r2SCAN meta-GGA gives Ga$_{7}$AlP$_{8}$ [F-43m] a gravimetric heat capacity at constant volume (298 K) of 0.451 kJ/(kg K). r2SCAN meta-GGA gives CaGaO(BO$_{3}$) [Ccc2] a gravimetric heat capacity at constant volume (298 K) of 0.635 kJ/(kg K). r²SCAN+rVV10 predicts that Rb2SnCl6 [Fm-3m] has a gravimetric heat capacity at constant volume (298 K) of 0.424 kJ/(kg K). r²SCAN+U gives Co$_{3}$V$_{2}$O$_{8}$ [Cmc2$_{1}$] a gravimetric heat capacity at constant volume (298 K) of 0.597 kJ/(kg K). r²SCAN+rVV10 predicts that NaLiAl$_{2}$Te$_{4}$ [I-4] has a gravimetric heat capacity at constant volume (298 K) of 0.312 kJ/(kg K). r2SCAN meta-GGA gives parawollastonite (CaSiO3) [P21/c] a gravimetric heat capacity at constant volume (298 K) of 0.730 kJ/(kg K). r²SCAN+rVV10 gives MgSO$_{4}$·5H$_{2}$O [P-1] a gravimetric heat capacity at constant volume (298 K) of 1.26 kJ/(kg K). r2SCAN meta-GGA predicts that Ba$_{3}$Si$_{2}$B$_{6}$O$_{16}$ [P-1] has a gravimetric heat capacity at constant volume (298 K) of 0.497 kJ/(kg K). r2SCAN meta-GGA gives Dy2HfS5 [Pnma] a gravimetric heat capacity at constant volume (298 K) of 0.275 kJ/(kg K). r2SCAN meta-GGA predicts that KScS2 [R-3m] has a gravimetric heat capacity at constant volume (298 K) of 0.620 kJ/(kg K). r2SCAN meta-GGA gives PrNbO4 [C2/c] a gravimetric heat capacity at constant volume (298 K) of 0.387 kJ/(kg K). r2SCAN meta-GGA gives Na5Er4Si4O16F [I-4] a gravimetric heat capacity at constant volume (298 K) of 0.471 kJ/(kg K).